First-principles data

[PBEsol] In3SbTe2 (Immm), at 1.5 GPa: lowest optical phonon at the zone centre (negative if imaginary) = 42.44 cm⁻¹